At the PBEsol+D3(BJ) level, ordered In0.5Al0.5As0.5Sb0.5 (R3m) shows a formation enthalpy of -0.11 eV atom⁻¹. At the SevenNet-0 (machine-learned potential) level, ordered AlAs0.5Sb0.5 (Ima2) shows a Voigt–Reuss–Hill shear modulus of 22.05 GPa, a modulus of elasticity (Hill average) of 58.42 GPa, a largest normal-mode wavenumber at the simulation cell's Brillouin-zone center of 325.3 cm^-1 and an energy difference ΔE with respect to the P-4m2 ordered configuration of 3.886 meV/atom.